| Compound | Symmetry | System | Method | Result |
|---|---|---|---|---|
| C54-TiSi2 | - | -3.6% equibiaxial strain in (001), other strain components zero | PBEsol | electronic density of states near the Fermi level (within about 0.2 eV) 0.356 states/eV per atom; total energy per atom referenced to zero strain 46.23 meV per atom; half-trace of the in-plane stress tensor (compression negative) -16.50 GPa |
| TiTa3Zr4Ge4 | I-42m | - | PBEsol | volume per atom 18.1 Å3/atom |